{"compound": "gaseous Zn(NiPr2)", "system": "name: (diisopropylamido)zinc", "method": "ωB97M-V without VV10//ωB97X-D3(BJ)", "permanent dipole moment [D]": 0.19}
{"compound": "adsorbed CHF3 on Si(110):H with every surface Si site bearing one H", "system": "coverage 0.80 × 10¹⁴ cm⁻², molecular state", "method": "r²SCAN+rVV10", "remark": "not checked against measurements", "E_ads (negative for stable adsorption) [eV]": -0.16}
{"compound": "bare monoclinic HfO2(001)", "system": "ordered monolayer of the carboxylic acid C9H18O2 (R-COOH → RCOO* + H*, R = octyl, H* on a surface anion), 3.79 molecules per nm², 1 per cell", "method": "r²SCAN+rVV10 on rev-vdW-DF2 geometries", "remark": "not checked against measurements; includes a rearrangement of the surface", "energy of reaction per attached molecule starting from the unfunctionalised substrate and the gas (negative if downhill) [eV]": -3.28}
{"compound": "monoclinic IGZO", "space_group": "P2/m", "system": "Cr_Ga center, ordered cations, spin moment of 1 μB in the +2 charge state and 2 μB in the +1 charge state", "method": "DD-r²SCAN", "remark": "such values missed their lab check", "vertical emission energy for radiative electron capture at charge state +2 [eV]": 2.28, "vertical photoionization energy for hole emission from charge state +2 [eV]": 1.80}
{"compound": "the reaction MoO2Br2* + SiH3* → MoO2Br* + SiH3Br* on Si-terminated Mo3Si(110)", "method": "RPBE//rev-vdW-DF2", "remark": "close to its periodic image, so may depend on the cell's size; a lower path, on which other bonds change too, may exist", "activation energy Ea (reference: reactants adsorbed separately) [eV]": 0.76}
{"compound": "α-quartz silica", "system": "(Mg_Si + H_i) complex, total magnetic moment 0 μB for q = +1 and 1 μB for q = 0, metastable configuration at q = +1", "method": "DD-r²SCAN", "remark": "it has rearranged away from the named sites", "total mass-weighted distortion ΔQ (+1/0) [amu^½ Å]": 11.75, "maximum atomic displacement between charge states +1 and 0 [angstrom]": 1.23}
{"compound": "asymmetric 33.6° grain boundary (-2 -13 5)/(-3 -3 2) (Σ33) in fcc Rh", "method": "RPBE", "remark": "not checked against measurements", "interfacial energy of the grain boundary [J/m²]": 1.48}
{"compound": "a free-standing (010) film of 6 cation layers cut from monoclinic (P21/c) Hf0.5Zr0.5O2", "system": "Hf and Zr in alternate planes, with 2 H2O taken up on each face per 27 Å² cell", "method": "HSE06 on r²SCAN+rVV10 geometries", "remark": "not checked against measurements; sensitive to the arrangement of H; the k-mesh can miss a band edge", "EA (bulk band edge, mean of both faces) [eV]": 1.38}
{"compound": "the reaction OH* → H* + O* on Al-terminated RuAl(100)", "method": "harmonic transition-state theory on RPBE//rev-vdW-DF2", "decadic logarithm of the forward rate coefficient in s⁻¹ at 200 °C": 3.4, "decadic logarithm of the forward rate coefficient in s⁻¹ at 300 °C": 5.0, "decadic logarithm of the forward rate coefficient in s⁻¹ at 400 °C": 6.2, "log10 of the reverse rate constant in s⁻¹ at 300 °C, per site at unit coverages": 4.7}
{"compound": "a Si dangling bond (backed by three Si) near the interface of SiO2 on Si(001) under 1.5% biaxial compression", "system": "0.9 Å into the Si from interface 2", "method": "TASK", "remark": "one site in one model; one charge is only metastable; the same calculation in HSE06 failed its lab check", "E(+1/0) − EV, with EV of Si [eV]": -0.54}
{"compound": "clean TiN(100)", "system": "Cl atom (bonded to Ti of the surface) of adsorbed atomic Cl, adsorbed at an areal density of 0.86/nm²", "method": "r²SCAN ΔSCF on r²SCAN+rVV10 geometries", "remark": "not checked against measurements", "Cl 2p3/2 binding energy shift relative to Cl bonded to H in gas-phase HCl (work function of the adsorbate-free surface added) [eV]": -6.55, "initial-state contribution to the Cl 2p3/2 core-level shift relative to Cl bonded to H in gas-phase HCl, with the work function of the adsorbate-free surface added [eV]": -2.98, "core-hole screening part of the Cl 2p3/2 CLS relative to Cl bonded to H in an isolated HCl molecule, with the pre-adsorption surface work function added to the binding energy [eV]": -3.57}
{"compound": "outward hopping of H atoms at the NiSi(111) surface with Ni/Si termination", "system": "axes b < a < c, 1.3 H atoms/nm², from its most stable site up to 2.15 Å deep to that on the surface", "method": "rev-vdW-DF2", "remark": "not checked against measurements; a lower route may have been missed", "overall energy barrier without zero-point correction [eV]": 0.01, "ZPE correction to Ea [eV]": -0.03, "pre-exponential factor at 300 °C [s⁻¹]": 9.7e+12}